Computed values

formula	space group	case	method	remark	interaction energy of the pair (negative for attraction) [eV]
orthorhombic Si7P	Amm2	intermediate pair	PBEsol	-	0.095
triclinic GaGe8Si3	P1	far configuration	LAK	doubtful: it includes the strain energy of another functional's geometry	-0.065